Relaxed structures from a DFT study of the reaction O-H* + O-Ta(NMe2)4* → (O)2Ta(NMe2)3* + HNMe2 (later ligand exchange; following O-H* + Ta(NMe2)5 → O-Ta(NMe2)4* + HNMe2; the grafted Ta is bonded to one O of the surface) on α-cristobalite SiO2(101) with 4.9 single silanols per nm²

They can include metastable forms, forms that only their symmetry keeps from distorting, and reference structures, such as a clean host or a free molecule. Many lattices were held, and may come from another functional. Learned potentials proposed many of the starting structures, and made any amorphous part.

A slab (6 C, 32 H, 3 N, 64 O, 32 Si and 1 Ta atoms), relaxed in r2SCAN+rVV10 with the first 40 atoms held:
138
Lattice="12.8567 0 0 -2.0524 12.6918 0 0 0 27.5" pbc="T T F"
H 7.08 2.814 6
H 3.353 5.987 6
H -0.375 9.16 6
H 8.755 12.333 6
H 1.73 0.184 6.474
H 10.859 3.357 6.474
H 7.132 6.53 6.474
H 3.405 9.703 6.474
O 5.86 1.102 7.332
O 2.133 4.275 7.332
O 11.262 7.448 7.332
O 7.535 10.621 7.332
Si 6.589 2.542 7.355
Si 2.862 5.715 7.355
Si -0.866 8.888 7.355
Si 8.264 12.061 7.355
Si 2.254 0.294 7.843
O 9.266 0.518 7.774
Si 11.383 3.467 7.843
O 5.539 3.691 7.774
Si 7.656 6.64 7.843
O 1.812 6.864 7.774
Si 3.929 9.813 7.843
O 10.942 10.037 7.774
O 0 2.816 7.898
O 9.129 5.989 7.898
O 5.402 9.162 7.898
O 1.675 12.335 7.898
Si 5.232 0.017 8.345
O 2.383 1.84 8.29
Si 1.505 3.19 8.345
O 11.512 5.013 8.29
Si 10.634 6.363 8.345
O 7.785 8.186 8.29
Si 6.907 9.536 8.345
O 4.058 11.358 8.29
O 7.806 2.577 8.414
O 4.078 5.75 8.414
O 0.351 8.923 8.414
O 9.48 12.096 8.414
Si 10.778 11.239 8.849
Si 9.105 1.717 8.859
O 10.409 2.673 8.866
Si 5.378 4.896 8.863
O 6.686 5.843 8.866
Si 1.644 8.067 8.85
O 2.957 9.01 8.869
O -0.774 12.192 8.866
O 5.275 0.628 9.837
O 1.54 3.819 9.83
O 10.658 6.99 9.83
O 6.991 10.153 9.827
O 1.364 7.524 10.347
O 10.556 10.668 10.341
O 8.909 1.155 10.363
O 5.174 4.393 10.39
O 0.068 2.13 11.21
O 9.223 5.294 11.241
O 5.498 8.462 11.169
Si 6.289 9.881 11.248
O 1.734 11.639 11.215
Si 4.614 0.343 11.279
Si 0.865 3.541 11.263
Si 9.992 6.723 11.27
O 5.267 11.101 11.507
O 3.618 1.575 11.61
O -0.153 4.745 11.608
O 8.964 7.917 11.613
Si 9.357 1.328 11.912
Si 5.615 4.584 11.942
Si 1.879 7.684 11.87
Si 11.044 10.858 11.871
O 3.355 7.05 11.97
O -0.345 10.223 12.065
O 10.847 0.752 12.15
O 7.094 3.99 12.175
O 9.428 2.889 12.334
Si 4.856 7.524 12.327
O 2.015 9.23 12.34
O -1.682 12.421 12.275
O 5.755 0.302 12.423
Si 12.399 1.111 12.365
O 2.013 3.523 12.403
Si 8.654 4.303 12.4
O 5.687 6.134 12.419
O 11.155 6.734 12.396
O 7.408 9.864 12.417
Si 1.188 10.627 12.367
Si 5.043 12.13 12.743
O 8.332 0.49 12.842
Si 3.354 2.685 12.757
Si -0.388 5.864 12.755
O 0.879 6.867 12.85
Si 8.76 9.04 12.769
O 9.991 10.089 12.823
O 4.58 3.737 12.861
O 4.888 8.388 13.692
O -0.218 1.826 13.818
O 8.881 5.028 13.848
O 1.372 11.374 13.795
H 0.693 1.784 14.145
O 4.865 11.253 14.074
H 3.31 0.991 14.201
O 3.044 1.922 14.166
H -0.454 4.199 14.244
H 9.795 5.047 14.167
O -0.715 5.127 14.173
H 8.513 7.371 14.223
O 8.626 8.33 14.22
H 2.038 10.984 14.428
H 4.54 6.393 14.884
Ta 4.67 9.607 15.172
H 7.824 11.398 15.611
H 6.238 12.181 15.71
C 4.355 6.546 15.945
N 2.93 10.425 15.871
H 1.79 8.655 16.006
H 3.725 12.381 15.965
H 0.852 10.156 16.101
H 3.388 6.089 16.201
N 6.253 10.123 16.228
C 6.884 11.443 16.178
N 4.365 7.957 16.287
H 1.988 12.273 16.301
C 1.792 9.673 16.398
C 2.956 11.773 16.444
H 5.128 6.002 16.508
H 8.121 9.222 16.569
H 6.733 8.195 16.94
C 7.109 9.215 16.987
H 7.122 11.775 17.197
H 1.809 9.63 17.495
H 3.153 11.742 17.525
C 4.143 8.103 17.719
H 3.188 7.651 18.019
H 4.14 9.155 18.015
H 7.166 9.533 18.037
H 4.935 7.594 18.287

A slab (6 C, 32 H, 3 N, 64 O, 32 Si and 1 Ta atoms), relaxed in r2SCAN+rVV10 with the first 40 atoms held:
138
Lattice="12.8567 0 0 -2.0524 12.6918 0 0 0 27.5" pbc="T T F"
H 7.08 2.814 6
H 3.353 5.987 6
H -0.375 9.16 6
H 8.755 12.333 6
H 1.73 0.184 6.474
H 10.859 3.357 6.474
H 7.132 6.53 6.474
H 3.405 9.703 6.474
O 5.86 1.102 7.332
O 2.133 4.275 7.332
O 11.262 7.448 7.332
O 7.535 10.621 7.332
Si 6.589 2.542 7.355
Si 2.862 5.715 7.355
Si -0.866 8.888 7.355
Si 8.264 12.061 7.355
Si 2.254 0.294 7.843
O 9.266 0.518 7.774
Si 11.383 3.467 7.843
O 5.539 3.691 7.774
Si 7.656 6.64 7.843
O 1.812 6.864 7.774
Si 3.929 9.813 7.843
O 10.942 10.037 7.774
O 0 2.816 7.898
O 9.129 5.989 7.898
O 5.402 9.162 7.898
O 1.675 12.335 7.898
Si 5.232 0.017 8.345
O 2.383 1.84 8.29
Si 1.505 3.19 8.345
O 11.512 5.013 8.29
Si 10.634 6.363 8.345
O 7.785 8.186 8.29
Si 6.907 9.536 8.345
O 4.058 11.358 8.29
O 7.806 2.577 8.414
O 4.078 5.75 8.414
O 0.351 8.923 8.414
O 9.48 12.096 8.414
Si 1.65 8.063 8.849
Si 9.106 1.719 8.859
O 10.408 2.675 8.866
Si 5.378 4.891 8.851
O 6.679 5.849 8.865
O 2.952 9.02 8.867
Si 10.785 11.238 8.858
O -0.775 12.199 8.865
O 5.22 0.701 9.799
O 1.527 3.841 9.819
O 10.656 7.011 9.822
O 6.896 10.18 9.828
O 5.191 4.304 10.345
O 1.449 7.454 10.331
O 8.927 1.155 10.368
O 10.634 10.666 10.365
Si 4.557 0.482 11.248
O 0.049 2.197 11.236
O 9.166 5.38 11.237
Si 0.838 3.613 11.253
Si 9.968 6.788 11.258
O 5.44 8.576 11.307
Si 6.239 9.986 11.289
O 1.744 11.743 11.251
O 3.527 1.68 11.59
O -0.187 4.823 11.566
O 8.968 8.012 11.58
O 5.238 11.21 11.625
Si 9.383 1.387 11.909
Si 5.653 4.55 11.878
Si 1.924 7.696 11.859
Si -1.762 10.898 11.907
O 3.386 7.07 12.127
O 10.855 0.789 12.192
O 7.119 3.939 12.16
O 5.781 6.124 12.206
O 2.052 9.266 12.177
O -0.288 10.323 12.221
O 5.759 0.574 12.319
O 9.502 2.961 12.26
O -1.68 12.471 12.263
Si 12.408 1.161 12.388
O 1.983 3.651 12.395
Si 8.663 4.335 12.379
O 11.122 6.797 12.396
Si 4.924 7.481 12.39
O 7.43 10.005 12.388
Si 1.288 10.675 12.393
Si -0.407 5.932 12.726
Si 8.744 9.128 12.738
Si 3.314 2.796 12.751
O 4.589 3.791 12.834
O 0.86 6.935 12.822
O 10.026 10.113 12.842
Si 4.972 12.351 12.75
O 8.33 0.617 12.87
O -0.174 1.852 13.844
O 8.899 5.027 13.84
O 1.718 11.279 13.818
O 5.09 8.066 13.895
H 0.759 1.85 14.117
O -0.732 5.191 14.144
O 2.952 2.114 14.175
H 9.814 5.003 14.159
H 8.686 7.471 14.245
H 5.991 8.271 14.182
O 8.409 8.391 14.153
O 4.556 11.676 14.152
H -0.394 4.293 14.253
H 3.49 1.404 14.591
H 1.256 8.166 15.058
H 0.484 9.746 15.284
Ta 3.026 11.408 15.32
H 0.031 12.028 15.426
C 1.175 9.031 15.729
H 6.161 11.967 15.731
H 3.457 7.757 15.981
N 2.487 9.626 15.973
N 3.909 0.194 16.063
H 1.924 0.902 16.234
C 0.42 12.644 16.238
C 3.361 8.649 16.611
H 0.744 8.68 16.676
H 3.849 2.183 16.752
H 4.357 9.062 16.76
N 4.386 11.601 16.795
C 5.817 11.847 16.756
H 5.437 1.4 16.873
C 4.363 1.24 16.976
H 6.367 11.013 17.217
H 0.212 12.144 17.195
H 8.125 0.061 17.326
H 2.948 8.342 17.583
H 4.146 0.983 18.022
H 2.881 11.256 18.239
C 3.956 11.442 18.177
H 4.475 10.598 18.654
H 4.187 12.341 18.766

A slab (6 C, 32 H, 3 N, 64 O, 32 Si and 1 Ta atoms), relaxed in r2SCAN+rVV10 with the first 40 atoms held:
138
Lattice="12.8567 0 0 -2.0524 12.6918 0 0 0 27.5" pbc="T T F"
H 7.08 2.814 6
H 3.353 5.987 6
H -0.375 9.16 6
H 8.755 12.333 6
H 1.73 0.184 6.474
H 10.859 3.357 6.474
H 7.132 6.53 6.474
H 3.405 9.703 6.474
O 5.86 1.102 7.332
O 2.133 4.275 7.332
O 11.262 7.448 7.332
O 7.535 10.621 7.332
Si 6.589 2.542 7.355
Si 2.862 5.715 7.355
Si -0.866 8.888 7.355
Si 8.264 12.061 7.355
Si 2.254 0.294 7.843
O 9.266 0.518 7.774
Si 11.383 3.467 7.843
O 5.539 3.691 7.774
Si 7.656 6.64 7.843
O 1.812 6.864 7.774
Si 3.929 9.813 7.843
O 10.942 10.037 7.774
O 0 2.816 7.898
O 9.129 5.989 7.898
O 5.402 9.162 7.898
O 1.675 12.335 7.898
Si 5.232 0.017 8.345
O 2.383 1.84 8.29
Si 1.505 3.19 8.345
O 11.512 5.013 8.29
Si 10.634 6.363 8.345
O 7.785 8.186 8.29
Si 6.907 9.536 8.345
O 4.058 11.358 8.29
O 7.806 2.577 8.414
O 4.078 5.75 8.414
O 0.351 8.923 8.414
O 9.48 12.096 8.414
Si 10.778 11.239 8.849
Si 9.105 1.718 8.859
O 10.409 2.673 8.867
Si 5.378 4.897 8.863
O 6.686 5.843 8.866
Si 1.644 8.067 8.85
O 2.957 9.011 8.87
O -0.774 12.192 8.866
O 5.276 0.626 9.838
O 1.541 3.819 9.83
O 10.659 6.991 9.83
O 6.992 10.152 9.827
O 1.364 7.523 10.346
O 10.556 10.668 10.341
O 8.908 1.155 10.362
O 5.173 4.394 10.391
O 0.074 2.126 11.212
O 9.228 5.29 11.24
O 5.501 8.459 11.17
Si 6.291 9.878 11.248
O 1.737 11.637 11.217
Si 4.617 0.34 11.281
Si 0.869 3.538 11.264
Si 9.995 6.721 11.269
O 5.268 11.098 11.508
O 3.622 1.572 11.613
O -0.152 4.74 11.611
O 8.964 7.913 11.614
Si 9.359 1.327 11.911
Si 5.616 4.583 11.942
Si 1.88 7.682 11.868
Si 11.045 10.855 11.871
O 3.357 7.047 11.966
O 10.849 0.751 12.145
O -0.343 10.22 12.063
O 7.097 3.99 12.172
O 9.429 2.887 12.337
Si 4.856 7.522 12.328
O 2.017 9.228 12.339
O -1.681 12.417 12.277
O 5.758 0.297 12.426
Si 12.401 1.108 12.365
O 2.018 3.522 12.404
Si 8.656 4.301 12.399
O 5.688 6.133 12.424
O 11.158 6.732 12.395
O 7.411 9.862 12.416
Si 1.189 10.624 12.368
Si 5.047 12.126 12.745
O 8.336 0.488 12.841
Si 3.358 2.683 12.759
Si -0.387 5.862 12.756
O 0.881 6.865 12.849
Si 8.762 9.037 12.77
O 9.995 10.084 12.823
O 4.584 3.735 12.862
O 4.882 8.388 13.692
O -0.22 1.821 13.82
O 8.88 5.029 13.846
O 1.371 11.369 13.797
H 0.69 1.778 14.149
O 4.877 11.251 14.077
H 3.313 0.991 14.205
O 3.048 1.923 14.17
H -0.45 4.202 14.249
H 9.794 5.05 14.166
O -0.713 5.129 14.175
H 8.504 7.37 14.223
O 8.628 8.328 14.221
H 2.039 10.983 14.429
H 4.423 6.399 14.864
Ta 4.674 9.606 15.175
H 7.842 11.367 15.618
H 6.261 12.16 15.726
C 4.287 6.549 15.932
N 2.944 10.446 15.879
H 3.755 12.398 15.941
H 1.792 8.687 16.055
H 0.867 10.197 16.138
H 3.32 6.114 16.225
N 6.263 10.1 16.23
C 6.904 11.415 16.187
N 4.346 7.956 16.284
H 2.018 12.308 16.283
C 1.807 9.711 16.431
C 2.983 11.804 16.431
H 5.068 5.981 16.46
H 8.125 9.186 16.577
H 6.729 8.165 16.934
C 7.11 9.183 16.989
H 7.146 11.739 17.208
H 1.837 9.685 17.528
H 3.181 11.788 17.513
C 4.15 8.1 17.72
H 3.181 7.687 18.03
H 4.195 9.149 18.023
H 7.162 9.495 18.042
H 4.928 7.554 18.273

A slab (6 C, 32 H, 3 N, 64 O, 32 Si and 1 Ta atoms), relaxed in r2SCAN+rVV10 with the first 40 atoms held:
138
Lattice="12.8567 0 0 -2.0524 12.6918 0 0 0 27.5" pbc="T T F"
H 7.08 2.814 6
H 3.353 5.987 6
H -0.375 9.16 6
H 8.755 12.333 6
H 1.73 0.184 6.474
H 10.859 3.357 6.474
H 7.132 6.53 6.474
H 3.405 9.703 6.474
O 5.86 1.102 7.332
O 2.133 4.275 7.332
O 11.262 7.448 7.332
O 7.535 10.621 7.332
Si 6.589 2.542 7.355
Si 2.862 5.715 7.355
Si -0.866 8.888 7.355
Si 8.264 12.061 7.355
Si 2.254 0.294 7.843
O 9.266 0.518 7.774
Si 11.383 3.467 7.843
O 5.539 3.691 7.774
Si 7.656 6.64 7.843
O 1.812 6.864 7.774
Si 3.929 9.813 7.843
O 10.942 10.037 7.774
O 0 2.816 7.898
O 9.129 5.989 7.898
O 5.402 9.162 7.898
O 1.675 12.335 7.898
Si 5.232 0.017 8.345
O 2.383 1.84 8.29
Si 1.505 3.19 8.345
O 11.512 5.013 8.29
Si 10.634 6.363 8.345
O 7.785 8.186 8.29
Si 6.907 9.536 8.345
O 4.058 11.358 8.29
O 7.806 2.577 8.414
O 4.078 5.75 8.414
O 0.351 8.923 8.414
O 9.48 12.096 8.414
Si 1.651 8.064 8.849
Si 9.105 1.718 8.86
O 10.408 2.675 8.866
Si 5.378 4.891 8.851
O 6.68 5.849 8.866
O 2.953 9.02 8.867
Si 10.784 11.238 8.857
O -0.775 12.199 8.865
O 5.223 0.699 9.801
O 1.526 3.839 9.82
O 10.657 7.009 9.823
O 6.893 10.181 9.828
O 5.19 4.304 10.345
O 1.449 7.454 10.331
O 8.926 1.154 10.369
O 10.629 10.665 10.363
Si 4.556 0.476 11.247
O 0.047 2.192 11.237
O 9.167 5.373 11.237
O 1.743 11.736 11.242
Si 0.837 3.608 11.253
Si 9.968 6.783 11.258
O 5.441 8.57 11.303
Si 6.237 9.981 11.29
O 3.526 1.674 11.59
O -0.188 4.818 11.565
O 8.965 8.005 11.58
O 5.234 11.2 11.636
Si 9.381 1.383 11.911
Si 5.651 4.546 11.879
Si 1.923 7.693 11.859
Si 11.091 10.894 11.904
O 3.385 7.069 12.129
O 10.852 0.784 12.194
O 7.118 3.936 12.16
O 5.779 6.119 12.211
O 2.05 9.263 12.181
O -0.291 10.316 12.21
O 5.754 0.564 12.324
O 9.499 2.956 12.266
O -1.682 12.466 12.263
Si 12.407 1.156 12.389
O 1.982 3.646 12.394
Si 8.662 4.331 12.379
O 11.121 6.792 12.397
Si 4.923 7.478 12.39
O 7.43 9.999 12.387
Si 1.282 10.672 12.386
Si -0.408 5.927 12.725
Si 8.743 9.123 12.737
Si 3.313 2.79 12.751
O 4.588 3.784 12.833
O 0.859 6.929 12.819
O 10.026 10.106 12.841
Si 4.969 12.344 12.758
O 8.326 0.612 12.871
O -0.173 1.845 13.846
O 8.897 5.027 13.839
O 1.704 11.286 13.809
O 5.092 8.07 13.892
H 0.76 1.842 14.118
O -0.732 5.186 14.143
O 2.95 2.109 14.175
H 9.812 5 14.159
H 8.687 7.465 14.241
H 5.994 8.266 14.18
O 8.409 8.385 14.152
O 4.551 11.675 14.165
H -0.388 4.291 14.256
H 3.486 1.397 14.592
H 1.194 8.19 15.013
H 0.442 9.772 15.28
Ta 3.008 11.399 15.315
H 0.014 12.036 15.43
C 1.128 9.04 15.703
H 6.137 11.924 15.788
H 3.408 7.744 15.93
N 2.447 9.618 15.953
N 3.9 0.193 16.056
H 1.92 0.908 16.247
C 0.412 12.647 16.243
C 3.311 8.624 16.577
H 0.7 8.673 16.646
H 3.864 2.183 16.744
H 4.309 9.029 16.742
N 4.342 11.559 16.816
C 5.773 11.795 16.806
H 5.443 1.381 16.862
C 4.368 1.234 16.968
H 0.21 12.145 17.2
H 6.31 10.952 17.268
H 8.079 0.001 17.39
H 2.889 8.3 17.539
H 4.15 0.98 18.014
H 2.807 11.206 18.225
C 3.884 11.388 18.187
H 4.39 10.539 18.668
H 4.105 12.281 18.789
